Q: What does vdW-DF-cx give for rhombohedral MoNb3S8 [R3m] (+1.5% biaxial strain parallel to (0001))?
A: The electronic DOS in a window of about ±0.4 eV centered on the Fermi energy is 0.697 states/eV per atom.

Q: What does PBEsol give for monoclinic Ag4BaIn4Sr3 [Pm]?
A: The electronic DOS in a window of about ±0.4 eV centered on the Fermi energy is 0.593 states/eV per atom, the G_VRH is 14.48 GPa, the VRH-averaged elastic modulus E is 39.13 GPa, the ν_VRH is 0.351, the speed of sound (longitudinal, polycrystalline) is 3.096 km/s and the vt (polycrystal) is 1.483 km/s.

Q: What does LDA give for monoclinic AuO2Pd [P2/m]?
A: The electronic DOS in a window of about ±0.4 eV centered on the Fermi energy is 0.328 states/eV per atom.

Q: What does PBEsol give for tetragonal AgAuGa4 [P4/mmm]?
A: The electronic DOS in a window of about ±0.4 eV centered on the Fermi energy is 0.301 states/eV per atom.

Task: estimate the LDA result for monoclinic FeSi2Y [C2/m].
Answer: electronic DOS in a window of about ±0.4 eV centered on the Fermi energy 0.682 states/eV per atom

Q: What does LDA give for monoclinic AsSSc2 [C2/m]?
A: The electronic DOS in a window of about ±0.4 eV centered on the Fermi energy is 0.419 states/eV per atom.

Q: What does LDA give for cubic indium bismuthide [F-43m]?
A: The electronic DOS in a window of about ±0.4 eV centered on the Fermi energy is 0.116 states/eV per atom.

Task: estimate the HISS result for orthorhombic Ir2Ti2Y [Fmmm].
Answer: electronic DOS in a window of about ±0.4 eV centered on the Fermi energy 0.676 states/eV per atom

Task: estimate the TPSS result for TaNbPt2S6Se2 [Cm].
Answer: electronic DOS in a window of about ±0.4 eV centered on the Fermi energy 0.421 states/eV per atom

Task: estimate the rVV10 result for trigonal Re3S4Se4Ta [P3m1].
Answer: electronic DOS in a window of about ±0.4 eV centered on the Fermi energy 0.748 states/eV per atom, spin polarization near the Fermi level 4.89 %, G_VRH 13.97 GPa, VRH-averaged elastic modulus E 38.19 GPa, elastic stiffness c11 98.96 GPa and elastic stiffness c12 83.88 GPa

Task: estimate the PBEsol result for GdSc4 [I4/mmm].
Answer: electronic DOS in a window of about ±0.4 eV centered on the Fermi energy 1.709 states/eV per atom and maximum site-projected spin moment 7.147 μB

Task: estimate the LDA+U result for tetragonal Ba10LaMg [I4/mmm].
Answer: electronic DOS in a window of about ±0.4 eV centered on the Fermi energy 1.599 states/eV per atom